r2SCAN gives ZrHf3Sb2As2 (P-3m1) (P-3m1 order with 20% unlike pairs) a ρ of 9.715 g/cc, a nearest-neighbor distance averaged over all atoms of 2.727 Å, a cell length a of 3.907 Å and a lattice constant c of 26.38 Å.

HSE06 predicts that HgAgRbS2 (I-4m2) has a ρ of 5.839 g/cc, a nearest-neighbor distance averaged over all atoms of 2.853 Å, a cell length a of 4.301 Å, a lattice constant c of 14.09 Å and an average nearest-neighbor distance at the 4-coordinate S site of 2.663 Å.

HSE06 predicts that CaSrNI (R3m) has a ρ of 4.485 g/cc, a nearest-neighbor distance averaged over all atoms of 2.753 Å, a cell length a of 3.900 Å, a lattice constant c of 22.65 Å and a shortest interatomic distance involving Ca of 2.541 Å.

HSE06 predicts that Cu2CoCl4 (I-42m) has a ρ of 3.419 g/cc, a nearest-neighbor distance averaged over all atoms of 2.303 Å, a cell length a of 5.498 Å, a lattice constant c of 10.53 Å and an average nearest-neighbor distance at the 4-coordinate Co site of 2.284 Å.

r2SCAN predicts that dizirconium carbide (P-3m1) has a ρ of 6.165 g/cc, a nearest-neighbor distance averaged over all atoms of 2.303 Å, a cell length a of 3.331 Å, a lattice constant c of 5.452 Å and an average nearest-neighbor distance at the 3-coordinate Zr site of 2.303 Å.

r2SCAN predicts that NiRh2Mo3 (P-6m2) has a ρ of 10.84 g/cc, a nearest-neighbor distance averaged over all atoms of 2.672 Å, a cell length a of 2.735 Å, a lattice constant c of 13.06 Å and an average nearest-neighbor distance at the 12-coordinate Rh site of 2.730 Å.

PBEsol gives AgLa2As2O (C2/m) a ρ of 7.065 g/cc, a nearest-neighbor distance averaged over all atoms of 2.463 Å, a cell length a of 15.03 Å, a b lattice parameter of 4.382 Å, a lattice constant c of 10.80 Å and a β angle of the conventional unit cell of 133.2 degrees.

r2SCAN predicts that Ga2PAs (P4/mmm) has a ρ of 5.720 g/cc, a nearest-neighbor distance averaged over all atoms of 2.596 Å, a cell length a of 3.704 Å, a lattice constant c of 5.192 Å and an average nearest-neighbor distance at the 6-coordinate Ga site of 2.611 Å.